First-principles data

| Formula | System | Method | Remark | Log10 of an upper bound on the high-pressure rate constant in s⁻¹ (200 °C) | Log10 of an upper bound on the high-pressure rate constant in s⁻¹ (300 °C) | Log10 of an upper bound on the high-pressure rate constant in s⁻¹ (400 °C) |
|---|---|---|---|---|---|---|
| gas-phase reaction SbH2(SH) → SbH2 + SH | - | a collision-limit estimate on ωB97M-V//PBE0-D3(BJ) | not checked against measurements | -10.2 | -5.5 | -2.2 |
| the gas-phase reaction PI2 → PI + I | - | a collision-limit estimate on CCSD(T)//PBE0-D3(BJ) | not checked against measurements | -5.4 | -1.7 | 0.8 |
| the gas-phase reaction W(OEt)6 → W(OEt)5 + OEt | - | a collision-limit estimate on PBE0-D3(BJ) | not checked against measurements | -11.7 | -6.0 | -2.0 |
| the gas-phase reaction SnCl3(OiPr) → SnCl2(OiPr) + Cl | - | a collision-limit estimate on r2SCAN-D4//PBE0-D3(BJ) | not checked against measurements | -20.4 | -13.8 | -9.2 |
| gas-phase reaction SeCl2 → SeCl + Cl | - | a collision-limit estimate on ωB97M-V//PBE0-D3(BJ) | not checked against measurements | -10.8 | -6.2 | -2.9 |
| the gas-phase reaction TiCl3(StBu) → TiCl3 + StBu | - | a collision-limit estimate on ωB97M(2)//PBE0-D3(BJ) | not checked against measurements | -11.4 | -6.1 | -2.3 |
| gas-phase reaction BCl2(OEt) → BCl2 + OEt | - | a collision-limit estimate on CCSD(T)//PBE0-D3(BJ) | not checked against measurements | -43.2 | -32.2 | -24.5 |
| gas-phase reaction Ti(NH2)2(NMe2)2 → Ti(NH2)(NMe2)2 + NH2 | - | a collision-limit estimate on PBE0-D3(BJ) | not checked against measurements | -20.8 | -14.0 | -9.2 |
| the gas-phase reaction Nb(NtBu)(OiPr)3 → Nb(NtBu)(OiPr)2 + OiPr | - | a collision-limit estimate on PBE0-D3(BJ) | not checked against measurements | -27.0 | -18.5 | -12.5 |
| gas-phase reaction Cr(CO)5(NMe3) → Cr(CO)4(NMe3) + CO | - | a collision-limit estimate on CCSD(T)//PBE0-D3(BJ) | not checked against measurements; the program warned about an electronic state | 3.8 | 6.5 | 8.4 |
| gas-phase reaction AlBr3(py) → AlBr3 + pyridine | py: pyridine | a collision-limit estimate on r2SCAN-D4//PBE0-D3(BJ) | not checked against measurements | 0.1 | 3.3 | 5.6 |
| gas-phase reaction AlCpMe2 → AlMe2 + Cp | - | a collision-limit estimate on ωB97M(2)//PBE0-D3(BJ) | not checked against measurements | -18.3 | -11.7 | -7.1 |
| gas-phase reaction BiMe2Et → BiMe2 + Et | - | a collision-limit estimate on r2SCAN-D4//PBE0-D3(BJ) | not checked against measurements | -0.5 | 3.0 | 5.4 |
| gas-phase reaction SeMeCl → SeCl + Me | - | a collision-limit estimate on ωB97M-V//PBE0-D3(BJ) | not checked against measurements | -11.1 | -6.1 | -2.7 |
| the gas-phase reaction GaH3(PMe3) → GaH3 + PMe3 | - | a collision-limit estimate on ωB97M-V//PBE0-D3(BJ) | not checked against measurements | 6.7 | 8.5 | 9.7 |
| gas-phase reaction AlMe2 → AlMe + Me | - | a collision-limit estimate on ωB97M-V//PBE0-D3(BJ) | not checked against measurements | -2.8 | 0.6 | 3.0 |
| gas-phase reaction Pb(NH2)2 → Pb(NH2) + NH2 | - | a collision-limit estimate on CCSD(T)//PBE0-D3(BJ) | not checked against measurements | -10.4 | -5.6 | -2.3 |
| gas-phase reaction SnI4 → SnI3 + I | - | a collision-limit estimate on ωB97M(2)//PBE0-D3(BJ) | not checked against measurements | -7.4 | -3.0 | 0.1 |
| gas-phase reaction Ru(C6H6)(C4H6) → Ru(C6H6) + butadiene | C4H6: butadiene | a collision-limit estimate on ωB97M-V//PBE0-D3(BJ) | not checked against measurements; unsure, as CCSD(T) disagrees | -16.4 | -10.0 | -5.6 |
| gas-phase reaction Ti(NMe2)3(OH) → Ti(NMe2)2(OH) + NMe2 | - | a collision-limit estimate on PBE0-D3(BJ) | not checked against measurements | -13.8 | -7.9 | -3.8 |
| gas-phase reaction Sc(iPr-amd)3 → Sc(iPr-amd)2 + iPr-amd | iPr-amd: N,N'-diisopropylacetamidinato | a collision-limit estimate on ωB97M(2)//PBE0-D3(BJ) | not checked against measurements | -31.1 | -21.7 | -15.2 |
| gas-phase reaction P(NEtMe)3 → P(NEtMe)2 + NEtMe | - | a collision-limit estimate on CCSD(T)//PBE0-D3(BJ) | not checked against measurements | -10.8 | -5.3 | -1.4 |
| gas-phase reaction ZnCl(OPh) → ZnCl + OPh | - | a collision-limit estimate on ωB97M(2)//PBE0-D3(BJ) | not checked against measurements | -13.9 | -8.2 | -4.3 |
| gas-phase reaction W(CO)5(PMe3) → W(CO)5 + PMe3 | - | a collision-limit estimate on r2SCAN-D4//PBE0-D3(BJ) | not checked against measurements | -5.9 | -1.6 | 1.3 |